1. SnO2 [#62]: GGA-PBEsol calculated smallest direct gap 1.537 eV; vs measured: SnO2 (P42/mnm): band gap 3.6 eV (n-type)
2. AlS [#166]: N12-SX calculated smallest direct gap 3.244 eV
3. Cs2HgIBr3 [#71]: HSE calculated smallest direct gap 2.504 eV
4. ZnTe [#216], at p = 2 GPa: DD-r2SCANH calculated smallest direct gap 2.704 eV; vs measured: ZnTe (cubic, F-43m) at ambient pressure: band gap 2.2 eV (298 K)
5. Ga2Al3P4As [#44], at p = 4 GPa: RS-DDH calculated smallest direct gap 2.209 eV
6. Ca2H3Br [#164]: BLYP calculated smallest direct gap 2.214 eV
7. LiAgP2 [#12]: HSE calculated smallest direct gap 2.068 eV
8. ZrFeRhGa [F-43m]: r²SCAN (remark: doubtful: the gap is so narrow that the bands may be crossed or inverted) calculated smallest direct gap 0.037 eV
9. Al3PSb2 [#119], at p = 3 GPa: HSE calculated smallest direct gap 1.502 eV
10. RhBiSe [#198], at p = 10 GPa: GGA-PBEsol calculated smallest direct gap 0.712 eV
11. Li2Nb2Se3Te [#156]: r2SCAN0+SOC calculated smallest direct gap 1.692 eV
12. Zr2PtNiGe2 [R3m]: LDA (VWN) calculated smallest direct gap 1.210 eV
13. Mg5S4Te [#119], biaxially strained by +1% in the (001) plane: LDA+SOC calculated smallest direct gap 1.609 eV
14. zinc-blende ZnS [F-43m], +1% uniaxial strain along [001]: HISS calculated smallest direct gap 3.890 eV; vs measured: unstrained ZnS (β, zincblende, F-43m): band gap 3.84 eV
15. Be2Sn2PAs3 [#5]: AM05 calculated smallest direct gap 0.926 eV
16. AlCl3 [R-3], at 3 GPa: HSE06+D3 calculated smallest direct gap 6.992 eV
17. Ga2AlSbAs2 [#8]: r2SCANh calculated smallest direct gap 1.469 eV
18. Cs2ZnCl4 [#139]: HSE calculated smallest direct gap 5.024 eV, shear modulus (Hill average) 7.46 GPa, Young's modulus (Hill average) 19.32 GPa, elastic constant C11 27.03 GPa, elastic constant C12 7.77 GPa, elastic constant C13 10.68 GPa
19. GaSb3Se3Te3 [#6], lattice fixed to that of InSb3Se3Te3: PBE0 calculated smallest direct gap 1.552 eV
20. CuC2N3 [#63], biaxially strained by +2% in the (010) plane: LDA (remark: doubtful: it relaxed to a cell whose proportions differ from the given one's by over 8%) calculated smallest direct gap 1.953 eV
21. MgCO3 [P321], +1% uniaxial strain along [0001]: evGW0@r2SCAN calculated smallest direct gap 9.074 eV
22. Ca2HgZnS4 [R3m]: DD-r2SCANH calculated smallest direct gap 2.543 eV
23. Mg2ZnCdSe4 [I-4]: HSE calculated smallest direct gap 2.735 eV
24. Ge3Pb2C3 [Fmm2]: LDA (remark: doubtful: the gap is so narrow that the bands may be crossed or inverted) calculated smallest direct gap 0.117 eV
25. AsNO [Cc]: HSE calculated smallest direct gap 4.840 eV
26. CsRbCa2Bi2 [#99]: HSE calculated smallest direct gap 1.599 eV
27. PtSnSeS2 [#12], biaxially strained by -1.5% in the (010) plane: HSE calculated smallest direct gap 2.018 eV
28. rutile GeO2: GW (G0W0@r2SCAN) calculated smallest direct gap 4.303 eV; vs measured: band gap 4.6 eV (rutile)
29. Ga4Al3PAs6 [#160], -3% [0001] uniaxial strain: DD-r2SCANH calculated smallest direct gap 1.670 eV
30. AgScGeS4 [I-4], on the lattice of AgAlGeS4: HSE calculated smallest direct gap 2.809 eV
31. RbZn2BO3Cl2 [#155], at p = 1.5 GPa: DD-RSH-CAM+SOC calculated smallest direct gap 8.645 eV
32. RbC2N2Br [#12], (001) in-plane biaxial strain of -2.25%, no out-of-plane cell relaxation: DSH calculated smallest direct gap 9.465 eV